Task: estimate the PET-OMat-S (machine-learned potential) result for orthorhombic Ti2V4Co5Ir (Imm2).
Answer: mean atomic volume 13 Å³/atom

Task: estimate the PBEsol result for a neutral Al-on-Cu antisite in Cu3Al (P63/mmc) (24-atom cell, Al-rich).
Answer: formation enthalpy -0.3 eV

Task: estimate the PBEsol result for the (001) surface of Pb4CdS5 (I4/m) (11.7 Å film).
Answer: conduction band minimum below the vacuum level 3.2 eV

Q: What does HSE03+SOC give for a (001) film of TiZnBi (about 14 Å thick ({001} on the underlying tetragonal axes), with Sb for the outermost Bi)?
A: The WF is 4.4 eV.

Task: estimate the HSE06 result for rhombohedral MgAg4Al2 (R-3m) (remark: doubtful: it includes the strain energy of another functional's geometry).
Answer: ΔH_f -0.1 eV/atom

Q: What does HSE06 give for the (100) surface of tetragonal Mg2HfGa5 (I4/mmm) (6.0 Å thick film)?
A: The N(E) within ~0.2 eV of E_F is 0.452 states/eV per atom.

Task: estimate the r2SCAN+D3(BJ) result for Bi substituting for Ge (Bi_Ge) in tetragonal BeAg2GeS4 (I-4) (substituted fraction x = 1/4) (remark: doubtful: it includes the strain energy of another functional's geometry).
Answer: energy of substitution 1.7 eV

Q: What does WC give for Tl2Te (P-3m1)?
A: The calculated energy gap is 0.0 eV.

Q: What does vdW-DF3-opt2 give for the (100) surface of tetragonal AlBN2 (P-4m2) (12.6 Å thick film)?
A: The ionization energy is 5.8 eV.

Q: What does r2SCAN give for a neutral Ag monovacancy (V_Ag) (next to 9 Ag and 3 Cu) in rhombohedral Ag2Cu2Al3 (R3m) (calculated in a cell of 28 atoms)?
A: The mean outward displacement of first-shell atoms from the defect site is -0.021 Å and the largest atomic shift in the host crystal is 0.057 Å.

Task: estimate the WC result for the (100) surface of orthorhombic WAlO4 (Cmmm) (12.7 Å thick film) (remark: doubtful: it includes the strain energy of another functional's geometry).
Answer: surface formation energy 2.4 J m⁻²

Q: What does HSEsol give for the (110) surface of ScPdCuSn (F-43m) (6.8 Å film) (remark: doubtful: it includes the strain energy of another functional's geometry)?
A: The surface formation energy is 1.5 J m⁻².

Task: estimate the LDA result for Cd substituting for Ga in Sc3Zn7Ga2 (C2/m) (1 in 6).
Answer: N(E) within ~0.4 eV of E_F 0.633 states/eV per atom

Q: What does r2SCAN give for tetragonal TiAu2Ga (P4/mmm)?
A: The N(E) within ~0.4 eV of E_F is 0.510 states/eV per atom, the spin polarisation in the vicinity of the Fermi level is 13.62 % and the highest spin magnetic moment among all atomic sites is 0.761 μ_B.

Q: What does v2-sregTM give for Sc2Zn2Sn (P4/mbm) (remark: doubtful)?
A: The N(E) within ~0.2 eV of E_F is 0.489 states/eV per atom.

Q: What does DD-r2SCANH give for Fr2NiHF3 (Fmm2)?
A: The calculated energy gap is 7.3 eV.

Q: What does PBEsol give for HfTi2Te3 (P-62c)?
A: The ΔH_f is -0.7 eV/atom.

Q: What does HSE06 give for monoclinic InAl3PAs3 (Pm)?
A: The calculated maximum bandgap in the neighbourhood of the Fermi energy is 2.058 eV and the calculated gap between the highest occupied and lowest unoccupied levels is 2.058 eV.

Q: What does PET-OMat-S (machine-learned potential) give for Ca6SeS5 (C2/m)?
A: The Debye characteristic temperature from elastic data is 418.9 K.

Q: What does PBEsol give for Ti substituting for Gd (Ti_Gd) in hexagonal Gd2O3 (substituted fraction x = 1/12)?
A: The energy of substitution is 2.4 eV.

Task: estimate the r2SCAN result for tetragonal Ti4NbW3Cu4 (I4mm).
Answer: bulk modulus B_0 181 GPa

Q: What does r2SCAN+SOC give for P substituting for S (P_S) (site 1 of 2) in tetragonal Sc4SiS3 (I4/mmm) (substituted fraction x = 1/12) (remark: doubtful: it includes the strain energy of another functional's geometry)?
A: The energy of substitution is 0.8 eV.

Q: What does AM05 give for cubic Zr4OsRu3Fe4Sn4 (P-43m)?
A: The N(E) within ~0.4 eV of E_F is 0.375 states/eV per atom.

Q: What does PET-OMat-S (machine-learned potential) give for the (100) surface of tetragonal URh2Ge2 (P4/nmm) (4.1 Å thick film) (remark: not the ground state)?
A: The surface formation energy is 1.1 J m⁻².

Q: What does LDA give for tetragonal Ba2In5Al2Ga (P-4m2) (remark: doubtful: it includes the strain energy of another functional's geometry)?
A: The enthalpy of mixing ΔH_mix from the P-4m2 end members Ba2In5Al3 and Ba2In5Ga3 is -3.734 meV atom⁻¹.

Task: estimate the MS0 result for CdAl4As2P2S (Pm).
Answer: strong-absorption edge at α = 10 × 10⁴ cm⁻¹ 3.575 eV, R at 589 nm 23.32 %, refractive index at 589 nm 2.868, absorption index k at 589 nm 0.000, refractive index at 193 nm 1.870 and absorption index k at 193 nm 2.572

Q: What does HISS give for the (100) surface of tetragonal Mg2SnSiAs4 (I-4) (9.0 Å thick film)?
A: The calculated smallest direct gap is 1.718 eV.

Task: estimate the HSE06 result for Cu substituting for Pd (Cu_Pd) in orthorhombic K2PdF3Cl (Amm2) (substituted fraction x = 1/4).
Answer: unit-cell parameter a 3.642 Å, cell length b 9.739 Å, c-axis length 8.162 Å, mean dopant–neighbour distance over the 4 closest atoms 1.973 Å and atomic volume change ΔΩ/Ω_0 -0.481 %

Q: What does MGGAC give for the (001) surface of orthorhombic NbWB (Cmcm) (7.9 Å thick film)?
A: The N(E) within ~0.2 eV of E_F is 0.555 states/eV per atom.

Task: estimate the vdW-DF-cx result for the (001) surface of triclinic BaIrO5 (P-1) (13.2 Å thick film).
Answer: WF 4.4 eV

Q: What does LDA give for Bi substituting for Sc (14-fold site) in Sc3GeN (Cmcm) (1 in 18) (remark: doubtful: it includes the strain energy of another functional's geometry)?
A: The energy of substitution is 3.0 eV.

Task: estimate the r2SCAN+rVV10 result for a nanosheet of tetragonal MnCoTe2 (P-4m2) (3 ML).
Answer: net magnetic moment μ 1.3 Bohr magnetons per atom